With HSE06, we obtain for a Si dangling bond (backed by three Si, a centre of the Pb family) with added OH near the interface of SiO2 on strained Si0.75Ge0.25(110), lattice-matched in-plane to Si (0.8 Å into the Si0.75Ge0.25 from interface 2) (remark: one site in one model; the site was built around H, so may be tight; a lower structure may be missing; not checked against measurements) an E_B vs. free OH radical, positive if bound, constant charge 0 of 4.28 eV, a binding energy of OH (positive for bound) referenced to the free OH radical, E_F at the valence-band maximum of Si0.75Ge0.25 of 4.28 eV, an E_bind (gas-phase OH radical reference, >0 = bound), E_F at midgap of Si0.75Ge0.25 of 4.28 eV and an E_b(OH) relative to the isolated OH radical, E_b > 0 if bound, E_F = E_C of Si0.75Ge0.25 of 4.24 eV.